Calculated properties

Task: estimate the HSE06 result for YIn2GaAl3N7 in No. 8.
Answer: In3GaAl3N7–Y3GaAl3N7 mixing energy (Cm endmembers as reference) -2.750 meV atom⁻¹

Q: What does optPBE-vdW give for Y2InGaAl3N7 in Cm (remark: doubtful: it includes the strain energy of another functional's geometry)?
A: The In3GaAl3N7–Y3GaAl3N7 mixing energy (Cm endmembers as reference) is -0.141 meV atom⁻¹.